First-principles data

DFT-r2SCAN run on wurtzite gallium nitride [P6₃mc, no. 186], As_N-Be_Ga complex, charge +1, Cs symmetry, local vibrational mode: the 2nd highest of 7 (remark: the structure may be metastable in r2SCAN; the structure changed as it relaxed; may lie within the host's longitudinal optical band) finished: kinetic energy distribution (KED) fraction for the Be atom in the defect = 0.44, fraction of the mode's kinetic energy on one N atom 1.71 Å from the defect Be atom = 0.16, fraction of the mode's kinetic energy on an N atom 1.70 Å from the defect's Be (larger fraction of 2 such atoms) = 0.09, fraction of the mode's kinetic energy on an N atom 1.70 Å from the defect's Be (smaller fraction of 2 such atoms) = 0.06, angle between the c axis and the displacement of the defect Be atom = 56 °
DFT-r2SCAN run on monoclinic ZrO2 [P21/c], Mg on Zr's site next to N on O's site, charge +3, at a 3-fold site of O, C1 symmetry, local vibrational mode: the highest of 3 finished: kinetic energy distribution (KED) fraction for the N atom in the defect = 0.56, fraction of the mode's kinetic energy on one O atom 1.26 Å from the defect N atom = 0.34, fraction of the mode's kinetic energy on one O atom 1.27 Å from the defect N atom = 0.10